DFT results

When a neutral Ti-site vacancy (VTi) (site 2 of 3) in tetragonal Ti3NbHfC5 (No. 107) (50 atoms/cell) is calculated with PBEsol, the electronic density of states near the Fermi level (within about 0.4 eV) is 0.260 states/eV per atom. When orthorhombic Al6RhCo2Ru3 (No. 65) is calculated with r2SCAN, the electronic density of states near the Fermi level (within about 0.4 eV) is 0.482 states/eV per atom, the arithmetic mean of the Voigt and Reuss shear moduli is 125.1 GPa, the Hill-averaged Young's modulus is 312.9 GPa, the mixing energy relative to RuCoAl2 and RuRhAl2 in the P4/mmm structure is 7.584 meV per atom, the isotropic Poisson ratio (VRH) is 0.250 and the longitudinal wave speed cL in a polycrystal is 7.079 km s⁻¹. When I substituting for Se in La4PtSeS2 (P2/m) (1 in 4) is calculated with LDA, the electronic density of states near the Fermi level (within about 0.4 eV) is 0.685 states/eV per atom. We ran PBEsol on a neutral C-site vacancy (VC) (site 3 of 3) in tetragonal NbSi4C5 (No. 119) (50 atoms/cell) and found that its electronic density of states near the Fermi level (within about 0.4 eV) is 0.197 states/eV per atom. We ran r2SCAN on a neutral Ca-on-Zn antisite (CaZn) in rhombohedral ZnRh3Ca2 (No. 166) (24 atoms/cell) and found that its electronic density of states near the Fermi level (within about 0.4 eV) is 0.743 states/eV per atom. We ran HSE06 on a substitutional Rh impurity at the Hf site (RhHf) in AlB2-type HfB2 (No. 191) (1 out of 8) and found that its electronic density of states near the Fermi level (within about 0.4 eV) is 0.166 states/eV per atom. We ran r2SCAN on a substitutional C impurity at the N site (CN) in rhombohedral RhTi2N (No. 166) (1 out of 7) and found that its electronic density of states near the Fermi level (within about 0.4 eV) is 0.653 states/eV per atom. When a substitutional Ge impurity at the Ga site (GeGa) in monoclinic Ga2Zn4Ba3 (No. 12) (doped with 16.7% germanium) is calculated with r2SCAN, the electronic density of states near the Fermi level (within about 0.4 eV) is 0.785 states/eV per atom. When a substitutional Te impurity at the S site (TeS) (site 2 of 2) in monoclinic AgY4SeS2 (No. 10) (1 out of 8) is calculated with r2SCAN, the electronic density of states near the Fermi level (within about 0.4 eV) is 0.509 states/eV per atom. We ran PBEsol on Zn substituting for Al in Y2Cu4AlGe3 (P-4m2) (1 in 4) and found that its electronic density of states near the Fermi level (within about 0.4 eV) is 0.335 states/eV per atom. We ran PBEsol on a neutral Zn-site vacancy (VZn) in hexagonal ZnCaSi (No. 194) (24 atoms/cell) and found that its electronic density of states near the Fermi level (within about 0.4 eV) is 0.295 states/eV per atom. When a neutral Sc-on-Sn antisite (ScSn) in trigonal Sn3Pt2Sc3 (No. 157) (24 atoms/cell) is calculated with HSE06, the electronic density of states near the Fermi level (within about 0.4 eV) is 0.366 states/eV per atom. When a neutral Nb-on-Ti antisite (NbTi) in tetragonal Al9NbTi2 (No. 139) (48 atoms/cell) is calculated with PBEsol, the electronic density of states near the Fermi level (within about 0.4 eV) is 0.338 states/eV per atom. When hexagonal Ga2CuTi6 (No. 189) is calculated with LDA, the electronic density of states near the Fermi level (within about 0.4 eV) is 1.203 states/eV per atom. When hexagonal PtIrMg4Si2 (No. 187) is calculated with vdW-DF2, the electronic density of states near the Fermi level (within about 0.4 eV) is 0.179 states/eV per atom. When monoclinic Sc2SbSe (No. 12) is calculated with r²SCAN+D3(BJ)+SOC, the electronic density of states near the Fermi level (within about 0.4 eV) is 0.471 states/eV per atom.